Simulation summary

LAK + Boltzmann transport with a constant mean free path run on tantalum trisulphide (C2/m), r2SCAN-relaxed structure, b < c < a (remark: the same calculation in r2SCAN missed its lab check; without dispersion, so weakly bound layers or chains may lie too far apart; the mean Hall coefficient's sign depends on the scattering that is assumed; may not be converged; so anisotropic that a polycrystal's value can lie far from the mean; numerically unsure, as it hardly conducts in one direction) finished: apparent carrier density from the size of the mean Hall coefficient at 295 K = 0.404 ×10²² cm⁻³